First-principles data

crystal & space group & method & remark & enthalpy of mixing ΔH$_{mix}$ from the Cmcm end members TiBr$_2$I and TiCl$_2$I [meV/atom] \\
\hline
monoclinic Ti$_2$BrCl$_3$I$_2$ & Pm & r2SCAN+D3(BJ) & doubtful: it includes the strain energy of another functional's geometry & -6.828 \\